Task: estimate the PBEsol+DMFT result for gold at the germanium position in full-Heusler FeCo2Ge (1 out of 8).
Answer: maximum PM-phase persistent d-shell moment 2.593 Bohr magnetons and max. d-shell μ_inst 2.777 Bohr magnetons

Q: What does HSE06 give for Ta2Nb2CN3 in P-3m1?
A: The density of states within about 0.4 eV of the Fermi energy is 0.297 states/eV per atom.